Computed values

tetragonal TbOAt (P4/nmm)
functional: r2SCAN+rVV10 shifted to the HSE06 gap
remark: 4f levels left out
photon energy hν at the 1 per micron onset of direct absorption: 4.07 eV
computed absorption edge offset above Eg: 0.38 eV
photon energy hν at the 10 per micron onset of direct absorption: 4.40 eV
direct absorption coefficient at 589 nm: 0.00 per μm
ideal solar cell efficiency for a 0.5 μm thick absorber with direct absorption only: 0.0 %

CsPbCrCl6 (P312)
functional: r2SCAN+U+rVV10
Weiss constant θ: -4.7 K

hexagonal CaInGa₄ (P6/mmm)
functional: DFT (r2SCAN)
density of states at the Fermi level: 0.33 per eV per atom

MnAu6Zn8 (R-3)
functional: DFT (r2SCAN)
average Bader volume of Mn: 12.5 Å^3
average Bader volume of Au: 22.6 Å^3
average Bader volume of Zn: 14.0 Å^3

monoclinic Ag₂Al₂TeS₃ (C2)
functional: DFT (r2SCAN)
elastic modulus c46: -2.8 GPa

orthorhombic FeRh₅Al₆ (Immm)
functional: DFT (r2SCAN)
number of 3d electrons per iron atom in filled states: 7.2
iron 3d band centre (filled states only, Fermi level at zero): -1.42 eV
number of 4d electrons per rhodium atom in filled states: 8.5
rhodium 4d band centre (filled states only, Fermi level at zero): -3.37 eV
number of 3p electrons per aluminum atom in filled states: 2.1
aluminum 3p band centre (filled states only, Fermi level at zero): -4.48 eV

tetragonal ordered Hf₀.₅Zr₀.₅Bi₂ (I422)
functional: r2SCAN+rVV10
CIELAB lightness L*: 80
CIE a*: 0.00
b*: 2
CIELAB chroma C*: 2

Hf2Ru3Ga2 (C2/m)
functional: DFT (r2SCAN)
mean atoms-in-molecules (AIM) charge on Hf: 1.62 e
mean atoms-in-molecules (AIM) charge on Ru: -1.12 e
mean atoms-in-molecules (AIM) charge on Ga: 0.06 e

monoclinic La₄SnSeS₂ (P2/m)
functional: r2SCAN+rVV10
ε2^inter(0.5 eV): 33
ε2^inter(0.75 eV): 17
ε2^inter(1 eV): 8.3
ε2^inter(1.25 eV): 7.5
ε2^inter(1.5 eV): 8.8
ε2^inter(2 eV): 8.1

CaLaPd8B2 (P6/mmm)
functional: DFT (r2SCAN)
ε1 at 633 nm: -1.9
ε2 at 633 nm: 17

C20H24CdCl2N4O10 (P-1)
functional: r2SCAN + spin-orbit coupling
spin splitting of the valence band: 0.00 meV
valence-band spin-splitting coefficient α: 0.00 eV Å
conduction band spin-splitting energy: 0.00 meV
k-linear conduction-band spin-splitting coefficient: 0.00 eV Å

monoclinic MgRhF₆ (C2/m)
functional: hybrid DFT (HSE06)
max. abs. magnetic moment per Rh atom (within atomic spheres): 0.61 Bohr magnetons

rhombohedral LiZnF₃ (R3c)
functional: DFT (r2SCAN)
shear elastic modulus: 38.2 GPa
Young modulus: 99.0 GPa
Poisson's ratio ν: 0.30
density: 4.21 g/cm3
bulk modulus −V(∂P/∂V): 81.0 GPa
universal anisotropy index (5G_V/GR + KV/KR − 6): 0.01

orthorhombic CuScHfS₄ (Imma)
functional: r2SCAN shifted to the HSE06 gap
computed absorption edge offset above Eg: 0.05 eV
photon energy hν at the 10 per micron onset of direct absorption: 2.64 eV
direct absorption coefficient at 589 nm: 4.8 per μm
ideal solar cell efficiency for a 0.5 μm thick absorber with direct absorption only: 27.9 %

GdCrOS2 (C2/m)
functional: DFT (r2SCAN)
ΔE_hull: 1 meV atom⁻¹
cohesion energy: 5.48 eV per atom
density: 5.94 g/cm3

hexagonal SrIr₆Ge₃Si (P-6m2), 193Ir Mössbauer resonance
functional: DFT (r2SCAN)
average isomer shift relative to Ir metal: -0.91 mm/s